Calculated properties

IAtCl<sub>2</sub> (P-1, no. 2) | rVV10 (remark: doubtful: the gap is so narrow that the bands may be inverted) | effective mass of electrons: 0.74 m_0
Li8TeSe3O16 (P2) | mBJ (remark: doubtful) | orientationally averaged effective hole mass (harmonic average): 5.744 m_0
Sn<sub>2</sub>Zr<sub>2</sub>O (P4/mmm, no. 123) | PBEsol (remark: doubtful: the cell is unstable against strain in DFT) | elastic modulus C<sub>11</sub>: 143.6 GPa | elastic modulus C<sub>12</sub>: 175.3 GPa | elastic modulus C<sub>13</sub>: 62.12 GPa | elastic modulus C<sub>33</sub>: 121.2 GPa | elastic modulus C<sub>44</sub>: -22.59 GPa
C<sub>4</sub>H<sub>20</sub>Cl<sub>6</sub>Ir<sub>2</sub>O<sub>6</sub> (P-1, no. 2), external pressure of 2 GPa | r²SCAN+rVV10 | theoretical energy gap: 2.43 eV
MnNi<sub>15</sub> (Pm-3m, no. 221) | r2SCAN | ΔE<sub>f</sub>: 0.07 eV per atom
Sc3PTe2 (C2/c) | MACE-MPA-0 (machine-learned potential) (remark: without LO-TO splitting) | highest optical phonon frequency at Γ: 297 cm⁻¹
Lu<sub>2</sub>Cu<sub>2</sub>SrPbSe<sub>6</sub> (Amm2, no. 38) | r2SCAN | mean atomic volume: 23.7 Å3/atom
SnPtS<sub>3</sub>Te (P3m1, no. 156), uniaxial strain ∥ [11-20]: -0.8% | rev-vdW-DF2 | density of states N(E) averaged over approximately E<sub>F</sub> ± 0.2 eV: 0.403 states/eV per atom | energy difference ΔE with respect to the unstrained lattice: 0.296 meV/atom | σ<sub>uniaxial</sub> (tensile > 0): -0.594 GPa
InGaAl4N2P4 (Cm) | HSE06 | theoretical minimum vertical band gap: 1.597 eV
Na<sub>2</sub>ScAsSe<sub>2</sub>S<sub>2</sub> (P2/m, no. 10) | LDA (remark: doubtful: it includes the strain energy of another functional's geometry) | ΔE<sub>f</sub>: -1.25 eV per atom
AgZnIn<sub>2</sub> (R-3m, no. 166), (0001) in-plane biaxial strain of +1.2% | PET-OMAD-S (machine-learned potential) | mean atomic volume: 20.3 Å3/atom
iridium monoboride (Cmcm, no. 63), (010) in-plane biaxial strain of +1.5% | WC | density of states N(E) averaged over approximately E<sub>F</sub> ± 0.2 eV: 0.116 states/eV per atom
H8TiN2F6 (P-3m1) | r2SCAN | theoretical energy gap: 5.79 eV
SnH<sub>3</sub>BrClF (Pnma, no. 62) | HISS | theoretical energy gap: 4.79 eV
Ba₂AlBi₅ (No. 107) | PBEsol | a: 6.997 Å | lattice parameter c: 10.47 Å | ρ: 8.722 g/cm3 | ⟨d<sub>NN</sub>⟩: 3.212 Å
CuAl<sub>3</sub>P<sub>2</sub>Se<sub>2</sub> (P-4m2, no. 115) | r2SCAN | mean atomic volume: 21.1 Å3/atom
CsRbAg<sub>6</sub>Te<sub>4</sub> (C2/m, no. 12), uniaxial strain ∥ [001]: -1.6% | r2SCAN | mean atomic volume: 37.9 Å3/atom
Gd<sub>2</sub>MnIr<sub>4</sub>As<sub>3</sub> (P-4m2, no. 115) | MACE-MPA-0 (machine-learned potential) | elastic modulus C<sub>44</sub>: 44.93 GPa | Poisson's ratio from the Hill-averaged bulk and shear moduli: 0.371 | v<sub>L</sub> (polycrystal): 4.062 km s⁻¹ | transverse wave speed c<sub>T</sub> in a polycrystalline solid: 1.837 km s⁻¹ | elastic Debye temperature θ<sub>D</sub>: 235.5 K
Al<sub>3</sub>B<sub>3</sub>N<sub>3</sub>SbP<sub>2</sub> (P31m, no. 157), (0001) in-plane biaxial strain of +0.75% | HSE06 | onset of the high-absorption region (α ≥ 10/μm): 3.325 eV | optical reflectivity at a wavelength of 589 nm: 22.89 % | real part of the complex refractive index at 589 nm: 2.834 | optical constant k at λ = 589 nm: 0.044 | real part of the complex refractive index at 193 nm: 2.512 | optical constant k at λ = 193 nm: 1.652
Sr2ZrBiO6 (P21/c) | PBEsol | mean atomic volume: 14.6 Å3/atom
V<sub>3</sub>Mn<sub>3</sub>Sb<sub>2</sub> (R32, no. 155) | SevenNet-l3i5 (machine-learned potential) | ΔE<sub>f</sub>: -0.13 eV per atom
Cr<sub>2</sub>ZrS<sub>4</sub> (C2/m, no. 12), nonmagnetic calculation | vdW-DF2 (remark: doubtful: it includes the strain energy of another functional's geometry) | total energy with respect to the ferromagnetically initialized calculation: 681.8 meV per Cr atom
Sc<sub>4</sub>Bi<sub>2</sub>PSe (P4/mmm, no. 123) | r2SCAN | ρ: 6.254 g/cm3 | ⟨d<sub>NN</sub>⟩: 2.863 Å | a: 5.726 Å | lattice parameter c: 5.731 Å | average of the 6 shortest interatomic distances from the Bi site: 2.864 Å
ScZn2Ga (Cmcm) | r2SCAN | density of states N(E) averaged over approximately E<sub>F</sub> ± 0.2 eV: 0.306 states/eV per atom
Sn<sub>2</sub>GeC (P-6m2, no. 187) | mBEEF | density of states N(E) averaged over approximately E<sub>F</sub> ± 0.2 eV: 0.363 states/eV per atom
Pt3AgCu4 (Pmm2), -2% uniaxial strain along [010] | r²SCAN+D3(BJ)-ATM | theoretical energy gap: 0.00 eV
1:2 ordered perovskite barium nickel niobate, uniaxial strain ∥ [11-20]: -1.5% | HSE06 | theoretical energy gap: 4.21 eV
MnCo<sub>2</sub>In<sub>3</sub> (P4/mmm, no. 123) | MS1 | theoretical energy gap: 0.00 eV
BeHgPbSe<sub>4</sub> (I-4, no. 82) | PBEsol | bulk modulus K: 35 GPa
Ba<sub>2</sub>CaAs<sub>2</sub> (Ibam, no. 72) | MS0 | effective mass of electrons: 0.36 m_0
Pu<sub>2</sub>Au<sub>2</sub>In (P4/mbm, no. 127) | PBEsol (remark: not the ground state) | density of states N(E) averaged over approximately E<sub>F</sub> ± 0.2 eV: 3.687 states/eV per atom | degree of spin polarisation around E<sub>F</sub>: 85.74 % | VRH shear modulus G: 28.49 GPa | VRH-averaged elastic modulus E: 76.75 GPa | elastic modulus C<sub>11</sub>: 109.6 GPa | elastic modulus C<sub>12</sub>: 61.39 GPa
YSc<sub>2</sub>Al<sub>2</sub>N<sub>5</sub> (R3m, no. 160) | PBEsol | mean atomic volume: 10.7 Å3/atom